At the r2SCAN level, La₂ScAlO₆ [I4/m, no. 87] (+2% biaxial strain in the (001) plane) shows an effective mass of electrons of 0.72 m_e.
At the LDA level, rosiaite-type calcium metaantimonate shows an effective mass of electrons of 0.39 m_e.
At the PBE level, Pb2ZnS2Se [Cm] (remark: doubtful: the cell's symmetry or starting geometry may have kept it from a lower structure) shows an effective mass of electrons of 0.28 m_e.
At the rev-vdW-DF2 level, GeSc₄Te₇ [P-3m1, no. 164] shows an effective mass of electrons of 0.61 m_e.
According to r2SCAN, InGa2AlAs4 [Pm] has an effective mass of electrons of 0.07 m_e.
According to LDA (VWN), HfPtS₄ [P2/m, no. 10] (-4.5% uniaxial strain along [001]) (remark: doubtful) has an effective mass of electrons of 0.43 m_e.
At the rev-vdW-DF2 level, AlB₃N₄ [Imm2, no. 44] (at 4.5 GPa) (remark: doubtful) shows an effective mass of electrons of 1.68 m_e.
At the PBEsol level, BiAlO₃ [R3m, no. 160] (+3% biaxial strain in the (0001) plane, other dimensions held) shows an effective mass of electrons of 0.34 m_e.
According to PBEsol, Pb3ZrSn2O9 [Pmm2] (+1% biaxial strain in the (001) plane) has an effective mass of electrons of 0.38 m_e.
According to PBEsol, Ge₂HfZrO₆ [I4mm, no. 107] (at 6 GPa) has an effective mass of electrons of 0.49 m_e.
According to rSCAN, SrAl₂TiO₆ [R32, no. 155] has an effective mass of electrons of 1.51 m_e.
According to revTPSS, TlReS4 [I41/amd] (at 1 GPa) has an effective mass of electrons of 0.63 m_e.
At the r2SCAN level, Li₄AgCuAs₂ [R3m, no. 160] shows an effective mass of electrons of 0.04 m_e.
At the PBEsol level, YSc₂AlN₄ [C2, no. 5] (remark: doubtful: the gap is so narrow that the bands may be inverted) shows an effective mass of electrons of 0.26 m_e.
According to TASK, GaBN₂ [P-4m2, no. 115] has an effective mass of electrons of 0.43 m_e.
According to r2SCAN, Ge₈S₂Se₅Te [Pm, no. 6] (+2% uniaxial strain along [100], other dimensions held) (remark: doubtful: the result may have an error that comes from the set-up or the analysis) has an effective mass of electrons of 0.29 m_e.